DFT results

the gas-phase reaction Mo(NMe2)4 + H2O → Mo(NMe2)3(OH) + HNMe2 by ωB97M-V//PBE0-D3(BJ) (remark: not checked against measurements) -> enthalpy of reaction at 298 K -7.4 kJ mol⁻¹, ΔG_rxn at 298 K and 1 bar -20 kJ mol⁻¹, ΔG_rxn at 500 K and 1 bar -29 kJ mol⁻¹, ΔG_rxn at 700 K and 1 bar -39 kJ mol⁻¹
dissociation of [VO(O2)(OH)2]⁻ into [VO2(O2)(OH)]²⁻ and H⁺ in water, ligand, in any protonation state: peroxide by ωB97M-V/SMD//B3LYP-D4 with no outer waters and a literature proton hydration energy (remark: this method missed its lab check; the method's mean absolute error on like measurements is 4.1 log units) -> −log K_a at 25 °C 10.1, standard-state reaction Gibbs free energy (25 °C) 57.6 kJ mol⁻¹
Σ15 (5-12)[11-2] symmetric tilt grain boundary in CsCl-type NiAl by DFT-r2SCAN (remark: not checked against measurements) -> GBE 1.268 J/m2, V_xs/A 0.33 Å
cubic Nb (Im-3m), dissolved Co by optB86b-vdW on r2SCAN geometries (remark: the same calculation in r2SCAN missed its lab check) -> equilibrium activation energy for diffusion by the interstitial mechanism, relative to its most stable site 2.14 eV
bond scission of adsorbed AlCl2 that gives AlCl* and Cl* on ruthenium (0001) by optB88-vdW//rev-vdW-DF2 (remark: the same calculation in rev-vdW-DF2 missed its lab check) -> energy barrier for the surface reaction from the adsorbed initial state 0.07 eV
molybdenite (MoS2) (P63/mmc), point defect Cr_Mo by DFT-HSE06 (remark: less sure for a partly filled d or f shell; this method missed its lab check) -> (0/−) CTL above the VBM 0.85 eV, (0/−) CTL below the CBM 0.59 eV
organosilicate glass (SiCOH) with one methyl group to three Si (modelled as Si30C10O55H30), one NH3 molecule, at one cell's lowest site, centred 2.22 Å from the nearest atom of the undisturbed glass, closest contact N to Si 2.01 Å by r2SCAN+rVV10 (remark: not checked against measurements; the glass is a bond-switching model) -> E(host + dissolved gas) − E(host) − E(free gas) -0.38 eV, zero-point energy correction to the solution energy 0.16 eV
the gas-phase protolysis SiH(CH3)3 + CH3OH → Si(CH3)3(OCH3) + H2 by ωB97X-D3(BJ) -> newly formed Si–O bond distance in product 1 1.66 Å, Mayer bond order of the new Si-O bond in the first product 1.12, q_Hirshfeld(Si) in product 1 0.43 e, H–H bond distance (new bond, second product) 0.76 Å, Mayer bond index for the second product's new H-H bond 1.00
the reaction Co(CO)2(NO)* → Co(CO)(NO)* + CO* on Co/Si-terminated CoSi(100) by RPBE//rev-vdW-DF2 -> energy barrier for the surface reaction from the adsorbed initial state 0.07 eV
gas-phase ion-pair process e⁻ + Co(NH2)2 → Co(NH2)⁺ + NH2⁻ + e⁻ by PBE0-D3(BJ)//ωB97X-D3(BJ) (remark: not checked against measurements) -> thermochemical threshold at 0 K 10.18 eV
amorphous Si3N4 with 4.3 NH2 and 4.3 NH per nm², HfCl4 adsorbed on a full inhibitor layer of acetylacetone (enol) (bound by Hacac + NH2* → C5H7O2* + NH3; 3.4 per nm²), 1.16 nm² cell by HSE06-D3(BJ)//r2SCAN+rVV10 (remark: not checked against measurements; one patch of a glass that a learned potential made; the slab has a lower form) -> adsorption energy for molecular (undissociated) adsorption, negative if favourable -1.48 eV
InP, point defect Ru_In by r2SCAN+rVV10 with HSE06 band edges -> ZPL energy for hole capture by the 0 charge state 0.89 eV, Franck–Condon shift for hole capture at charge 0 0.17 eV, mean phonon energy E_ph for capture of a hole by the 0 charge state 26 meV, Huang–Rhys factor S (lower bound, hole capture, q = 0) 6.5, classical activation barrier to radiationless hole capture at a centre of charge 0 0.74 eV, emission linewidth at room temperature for hole capture by the 0 charge state 0.23 eV